DFT results

crystal  space group  case  functional  remark  log10 of the vacancies per host atom needed to trap half of the Br (100 °C)  log10 of the vacancies per host atom needed to trap half of the Br (400 °C)  log10 of the vacancies per host atom needed to trap half of the Br (800 °C)
Ni$_{2}$Al$_{3}$  P$\bar{3}$m1, #164  one Br atom captured by the Ni monovacancy  r²SCAN  not checked against measurements; the lowest interstitial has a host atom off its site, which may take a high barrier to reach  -20.3  -11.1  -6.9
Ta$_{2}$N  P$\bar{3}$1m, #162  one Br atom captured by the N monovacancy, energetically most favorable N site  RPBE on rescaled r2SCAN geometries  not checked against measurements; the lowest interstitial has a host atom off its site, which may take a high barrier to reach; in the undisturbed crystal it would dissolve less, bind to vacancies more strongly and perhaps move faster; the small cell strains the interstitial, raising its energy  -29.4  -16.2  -10.0